clean Ru(0001) surface versus an a-HfO2 surface with 6.7 OH groups per nm², initial uptake of tetrakis(tert-butoxo)hafnium after the inhibitor butylphosphonic acid (100 Pa; a full layer wherever it stays), at 10 Pa precursor by transition-state theory on rev-vdW-DF2//r2SCAN+rVV10 (no better than guessing on published processes) (remark: this method missed its lab check on sticking probabilities; first steps on ideal surfaces, not a film's selectivity; one patch of a glass that a learned potential made; this approach missed its lab check on selectivity; uptake on HfO2 is rough; uptake on Ru(0001) may be too low) → lg of the substrate-to-substrate uptake rate ratio, Ru(0001) divided by HfO2, T = 150 °C -43.7, lg of the substrate-to-substrate uptake rate ratio, Ru(0001) divided by HfO2, T = 250 °C -35.0